Computed values

Crystal; Symmetry; System; Functional; Remark; Result
ordered Hf0.5Zr0.5O2; Pc, no. 7; lanthanum incorporated on the zirconium sublattice neighboring scandium incorporated on the hafnium sublattice, polar orthorhombic phase, Hf and Zr in alternate (001) planes, charge 0, atom: Zr with 8 O at 2.00 to 2.47 Å, 3.7 Å from the defect; PBEsol ΔSCF on r2SCAN geometries; such values missed their lab check, which had only other elements; core-level Zr 3d binding-energy shift (relative to the perfect crystal) 0.12 eV
alpha-alumina; R-3c, no. 167; calcium incorporated on the aluminum sublattice neighboring zirconium incorporated on the aluminum sublattice, charge 0, atom: Zr with 6 O at 2.02 to 2.08 Å, part of the defect; r2SCAN ΔSCF; such values missed their lab check, which had only other elements; "core-level Zr 3d binding-energy shift (relative to Zr on Al's site at charge +1) -0.68 eV; initial-state part of the Zr 3d shift (relative to Zr on Al's site at charge +1) -0.70 eV; final-state (screening) part of the Zr 3d shift (relative to Zr on Al's site at charge +1) 0.02 eV"
monoclinic ZrO2; P21/c; Cr on Zr's site, charge +2, atom: Zr with 7 O at 1.98 to 2.86 Å, 4.2 Å from the defect; HSE06 ΔSCF on r2SCAN geometries; "such values missed their lab check, which had only other elements; metastable, as the same atoms form a lower defect; the ground state's spin is unsure"; core-level Zr 3d binding-energy shift (relative to the perfect crystal) 0.29 eV
orthorhombic Hf0.5Zr0.5O2(100) on amorphous SiO2; -; "Zr atom (bonded to 1 H at 2.03 Å and 6 O at 2.07 to 2.50 Å; bonded to the added H; 1.4 Å into the orthorhombic Hf0.5Zr0.5O2 from the interface) at an O vacancy with added 2 H (charge +2; 0.7 Å into the amorphous SiO2 from the interface) in a stack"; PBEsol ΔSCF on HSE06 geometries; "atoms' shifts narrowly missed their lab check; one small model of the interface; the alloy is an ordered stand-in; includes a wider rearrangement of the stack"; "core-level Zr 3d binding-energy shift (relative to the mean line inside the orthorhombic Hf0.5Zr0.5O2 without the defect) 0.68 eV; initial-state part of the Zr 3d shift (relative to the mean line inside the orthorhombic Hf0.5Zr0.5O2 without the defect) 0.71 eV; final-state (screening) part of the Zr 3d shift (relative to the mean line inside the orthorhombic Hf0.5Zr0.5O2 without the defect) -0.03 eV"
orthorhombic Hf0.5Zr0.5O2 thin film between (111)-oriented TiN electrodes, with 5.6 additional oxygen atoms per square nanometer; -; "Zr atom (bonded to 7 O at 2.00 to 2.53 Å and 1 N at 2.39 Å; bonded to the added N; 2.8 Å into the orthorhombic Hf0.5Zr0.5O2 from the electrode's outer plane that the polarization points away from) at interstitial N (1.4 Å outside the electrode's outer plane that the polarization points away from) in a stack"; LAK ΔSCF on r2SCAN geometries; "atoms' shifts narrowly missed their lab check; one small model of the interface; the oxide has a head-to-head domain wall; includes a wider rearrangement of the stack; atoms move off their sites; without the defect, a final state screened by an electron from the metal, up to 1 eV under the poorly screened one; a final state screened by an electron from the metal, up to 1 eV under the poorly screened one"; core-level Zr 3d binding-energy shift (relative to the same atom without the defect) -0.35 eV
ZrSiO4 (zirconium silicate); I4_1/amd, no. 141; oxygen vacancy defect neighboring hydrogen in an interstitial position, charge -1, atom: Zr with 1 H at 1.93 Å and 7 O at 2.17 to 2.53 Å, 1.8 Å from the defect; HSE06 ΔSCF on r2SCAN geometries; such values missed their lab check, which had only other elements; core-level Zr 3d binding-energy shift (relative to the perfect crystal) -1.66 eV
non-crystalline ZrO2 layer over a non-crystalline Al2O3 underlayer; -; "Zr atom (bonded to 6 O at 2.10 to 2.22 Å; 2.2 Å from the defect's centre; 2.6 Å into the amorphous ZrO2 from the interface) at an O vacancy (charge 0; 1.9 Å into the amorphous ZrO2 from the interface) in a stack"; PBEsol ΔSCF on HSE06 geometries; "atoms' shifts narrowly missed their lab check; one small model of the interface"; "core-level Zr 3d binding-energy shift (relative to the same atom without the defect) -0.88 eV; initial-state part of the Zr 3d shift (relative to the same atom without the defect) -0.36 eV; final-state (screening) part of the Zr 3d shift (relative to the same atom without the defect) -0.52 eV"
β-gallium oxide; C2/m, no. 12; zirconium incorporated on the gallium sublattice neighboring a gallium vacancy defect, charge -2, on the Ga site with 4 O at 1.84 to 1.87 Å, atom: Zr with 6 O at 2.05 to 2.09 Å, part of the defect; HSE06 ΔSCF on r2SCAN geometries; such values missed their lab check, which had only other elements; core-level Zr 3d binding-energy shift (relative to Zr on Ga's site at charge +1) -1.76 eV
W(001)/o-Hf0.5Zr0.5O2/W(001) capacitor; -; "Zr atom (bonded to 4 O at 1.99 to 2.34 Å and 1 N at 2.11 Å; bonded to the added N; 2.3 Å into the orthorhombic Hf0.5Zr0.5O2 from the electrode's outer plane that the polarization points away from) at N on O's site (1.8 Å into the orthorhombic Hf0.5Zr0.5O2 from the electrode's outer plane that the polarization points away from) in a stack"; LAK ΔSCF on r2SCAN geometries; "atoms' shifts narrowly missed their lab check; one small model of the interface; without the defect, a final state screened by an electron from the metal, up to 1 eV under the poorly screened one; a final state screened by an electron from the metal, up to 1 eV under the poorly screened one"; core-level Zr 3d binding-energy shift (relative to the same atom without the defect) 0.53 eV